DFT results

At the r2SCAN level, the (114) facet of tetragonal TiZn8Ge3Si4P16 (No. 82) shows a surface formation energy of 0.97 J m-2. According to RPBE, the (20-1) facet of monoclinic intermetallic Pd6Ag5Sn (No. 10) has a surface formation energy of 0.80 J m-2. At the r2SCAN level, the (210) facet of schafarzikite-type NiSb2O4 shows a surface formation energy of 0.50 J m-2. At the r2SCAN level, the (110) facet of monoclinic zirconium tantalum silicide Zr2Ta3Si4 (No. 14) shows a surface formation energy of 2.35 J m-2. According to r2SCAN, the (010) facet of monoclinic CaLaCoNbO6 (No. 7) has a surface formation energy of 1.10 J m-2. According to r2SCAN+rVV10, the (001) surface of Ba3InAs3 (Pnma) has a surface formation energy of 0.52 J m-2. At the r2SCAN+rVV10 level, the (10-10) surface of Be (P63/mmc) shows a surface formation energy of 2.15 J m-2. As measured, Be (hcp, P63/mmc) has a mean surface energy of 1 J/m². According to r2SCAN, the (101) facet of monoclinic intermetallic MgAg6Al3 (No. 11) has a surface formation energy of 0.86 J m-2. According to r2SCAN, the (201) facet of monoclinic thallium indium sulfide TlIn3S5 (No. 12) has a surface formation energy of 0.31 J m-2. At the r2SCAN+rVV10 level, the (110) facet of kesterite silver zinc tin sulfide shows a surface formation energy of 0.76 J m-2. According to r2SCAN, the (211) facet of orthorhombic intermetallic PrPd2Cu3 (No. 44) has a surface formation energy of 1.48 J m-2. At the r2SCAN+rVV10 level, the (001) facet of orthorhombic intermetallic Zr2Al3 (No. 43) shows a surface formation energy of 2.24 J m-2. At the r2SCAN+rVV10 level, the (100) facet of cubic zirconium molybdenum nitride Zr7MoN8 (No. 225) shows a surface formation energy of 1.82 J m-2. At the r2SCAN level, the (210) facet of tetragonal intermetallic Zr4MnCu (No. 124) shows a surface formation energy of 1.98 J m-2. At the r2SCAN level, the (12-32) facet of rhombohedral radium zirconium oxide Ra4ZrO6 (No. 167) shows a surface formation energy of 0.69 J m-2. According to r2SCAN+rVV10, the (100) facet of tetragonal Cu2InBSe4 (No. 82) has a surface formation energy of 0.77 J m-2. At the r2SCAN level, the (21-32) facet of hexagonal intermetallic PrPd3Zn2 (No. 191) shows a surface formation energy of 1.37 J m-2. According to r2SCAN, the (100) facet of tetragonal intermetallic Ho2Pd2Pb (No. 127) has a surface formation energy of 1.25 J m-2. At the r2SCAN level, the (01-2) facet of triclinic thorium titanium oxide ThTi7O16 (No. 1) shows a surface formation energy of 0.98 J m-2. According to r2SCAN, the (10-10) facet of rhombohedral intermetallic Ta8Rh (No. 148) has a surface formation energy of 2.61 J m-2. At the r2SCAN level, the (221) facet of tetragonal zirconium copper germanide Zr4CuGe (No. 124) shows a surface formation energy of 1.94 J m-2. According to r2SCAN, the (331) facet of half-Heusler ZrIrAs (remark: may be polar) has a surface formation energy of 1.90 J m-2. According to r2SCAN, the (02-21) facet of rhombohedral lithium magnesium fluoride LiMgF3 (No. 161) has a surface formation energy of 0.94 J m-2. According to r2SCAN+rVV10, the (103) facet of chalcopyrite zinc tin arsenide (No. 122) has a surface formation energy of 0.89 J m-2.